DFT results

We ran MACE-MPA-0 (machine-learned potential) on trigonal ordered Cd0.5Hg0.5Se0.5Te0.5 [P3m1] (remark: without LO-TO splitting) and found that its highest zone-center phonon is 151 cm⁻¹.

We ran PET-OMat-S (machine-learned potential) on rhombohedral Co3GePtSi3 [R3] (remark: without LO-TO splitting) and found that its highest zone-center phonon is 379 cm⁻¹.

We ran DFT-PBE on orthorhombic BaI2 [Pnma] (+2.25% uniaxial strain along [100]) (remark: without LO-TO splitting) and found that its highest zone-center phonon is 98 cm⁻¹.

We ran SevenNet-0 (machine-learned potential) on tetragonal O6Pb2RuZr [I4/m] (remark: without LO-TO splitting) and found that its highest zone-center phonon is 690 cm⁻¹.

When hexagonal Mo2NbS8W [P-6m2] is calculated with rVV10 (remark: without LO-TO splitting), the highest zone-center phonon is 433 cm⁻¹.

When hexagonal Ti2Zr [P6/mmm] (+1% biaxial strain in the (0001) plane) is calculated with EAM (force field) (remark: without LO-TO splitting), the highest zone-center phonon is 260 cm⁻¹.

When wurtzite magnesium telluride [P63mc] (at 1.5 GPa) is calculated with DFT-PBE (remark: without LO-TO splitting), the highest zone-center phonon is 267 cm⁻¹.

We ran PET-OMAD-S (machine-learned potential) on a sheet of WPCl (remark: without LO-TO splitting) and found that its highest zone-center phonon is 386 cm⁻¹.